First-principles data

crystal	space group	system	functional	remark	result
Ga₆Te₅Se	Cm, monoclinic	-	rVV10	-	effective mass of electrons 0.12 m₀
BaCaZnIn	F4̄3m, cubic	point defect Hf_Ca, substitution level 1/8	PBEsol	doubtful	substitutional energy 1.37 eV
Pt5B2	C2/c	(001) surface, 11.4 Å film	HSE06	-	work function φ 5.66 eV
Ag2AsSe3	Imm2	(100) surface, 9.1 Å film	HSE06	-	calculated VBM–CBM gap 1.36 eV
SrAgVO₄	P2₁/m, monoclinic	-	DSH	-	calculated largest eigenvalue gap in the neighborhood of the Fermi level 5.468 eV; calculated E_gap (HOMO-LUMO) 5.468 eV
PbCd₂Se₃	C2/c, monoclinic	-	HSE06	-	cell volume per atom 25.1 A^3/atom
Y₅NiAu₄(110) surface	P4/mmm, tetragonal	t_film = 9.9 Å	r2SCAN+rVV10	doubtful: it includes the strain energy of another functional's geometry	E_surf 1.25 J m⁻²
AgCu₅P	P4/mmm, tetragonal	neutral point defect Vac_Cu (12-fold site), supercell size: 28 atoms, reference: pure elements	r²SCAN	-	defect formation energy 0.90 eV
SnN2	Pa-3	neutral N vacancy, 24-atom cell, Sn-rich	PET-OMat-S+D3(BJ) (machine-learned potential)	-	defect formation energy 1.32 eV
MoIr₃(101̄0) surface	P6₃/mmc, hexagonal	t_film = 9.5 Å	LDA	doubtful: it includes the strain energy of another functional's geometry	E_surf 3.75 J m⁻²
Sb₂SSe₂	R3m, rhombohedral	point defect Cl_S, substitution level 1/7	r2SCAN+D3(BJ)-ATM+SOC	doubtful: it includes the strain energy of another functional's geometry	substitutional energy -0.37 eV
Sc₄TlIn₃Se₈	R3̄m, rhombohedral	-	r2SCANh+SOC	-	calculated VBM–CBM gap 0.72 eV